DFT results

## monoclinic Al4SeS5 (No. 8)
r2SCAN0 results
remark: doubtful: it includes the strain energy of another functional's geometry
energy of mixing from Al2Se3 and Al2S3 in the P3m1 structure: 1.138 meV/atom

## monoclinic Al2Se2S (No. 8)
r2SCAN0 results
remark: doubtful: it includes the strain energy of another functional's geometry
energy of mixing from Al2Se3 and Al2S3 in the P3m1 structure: 6.015 meV/atom